{"compound": "Rh14IrCu", "space_group": "Amm2", "method": "r²SCAN", "rhodium 4d occupation number per atom": 8.1, "DOS-weighted average of E − EF over occupied Rh 4d states [eV]": -3.12, "iridium 5d occupation number per atom": 7.8, "DOS-weighted average of E − EF over occupied Ir 5d states [eV]": -3.58, "copper 3d occupation number per atom": 9.7, "DOS-weighted average of E − EF over occupied Cu 3d states [eV]": -2.66}